compound; space group; system; method; result
K3SbO4; P-43n; -4.5% biaxial strain in the (001) plane; HSE; cell volume per atom 19.6 Å³/atom
AgSn₂Se₃; C2/m; Immm order; GGA-PBEsol; mean density of states in a window of roughly ±0.4 eV centred on E_F 0.309 states/eV per atom